First-principles data

crystal, space group, case, theory, "resistivity times mean free path, ρλ (along c) [10⁻¹⁶ Ω m²]"
MgLa4Zn, P4/mmm, -, DFT (PBEsol), 19.83
hcp metallic rhodium, -, -, DFT (PBEsol), 2.664
Ti2NbAl3, "P-6m2, No. 187", -, DFT (PBEsol), 22.92
Ni2GeSb, "P-6m2, No. 187", -, DFT (r2SCAN), 10.98
Hf2Ge, I4/mcm, -, DFT (PBEsol), 10.27
ZrCoGe2Si2, "R3m, No. 160", -, DFT (r2SCAN), 16.42
RuIrNiAl3, "P3m1, No. 156", constrained to the RuCoNiAl3 lattice, DFT (PBEsol), 14.41
Mg2Au3Sb, "P-3m1, No. 164", -, DFT (r2SCAN), 10.20